| Formula | Space group | Case | Functional | Remark | Result |
|---|---|---|---|---|---|
| strontium lanthanum gallium sulfide Sr2LaGaS5 | Pnma | - | r²SCAN | - | density ρ 4.01 g/cm³; energy relative to competing phases 26 meV per atom; cohesive energy 4.83 eV/atom |
| barium copper nitride BaCu4N2 | P-1 | - | r²SCAN | - | magnetic moment 0.0 Bohr magnetons per atom |
| Sr3VO5 | Imma | - | r2SCAN+U | the magnetic order is undecided | magnetic moment 0.1 Bohr magnetons per atom |
| hafnium titanium nitride Hf2Ti3N4 | P-3m1 | - | r²SCAN | - | magnetic moment 0.0 Bohr magnetons per atom |
| magnesium beryllium hydride MgBe2H6 | C2/c | (111) slab | r²SCAN | - | surface energy γ 0.4 J m-2 |
| iron indium silicide FeIn2Si | P4_2/mnm | - | r²SCAN | the magnetic order is undecided | maximum on-site magnetic moment 2.36 Bohr magnetons; magnetization 0.34 T; magnitude of the spin polarization at the Fermi level 8 %; min(E_non-FM) − EFM 0.0 meV per magnetic atom |
| Au-Zn compound AuZn | P31m | (2-1-11) slab | r²SCAN | - | surface energy γ 0.9 J m-2 |
| tungsten chromium silicide W4CrSi3 | I4/mcm | - | r²SCAN | - | bulk elastic modulus 258 GPa |